First-principles data

cubic diamond (C), Be substitutional, defect charge +1, spin magnetic moment 3 μ<sub>B</sub> by HSE06 hybrid DFT (remark: from a small supercell, whose images affect the defect strongly) → on-site force constant of Be along the softest direction 18.8 eV/Å², intermediate principal on-site spring constant k<sub>mid</sub> of beryllium 19.4 eV/Å², on-site force constant of Be along the stiffest direction 19.4 eV/Å²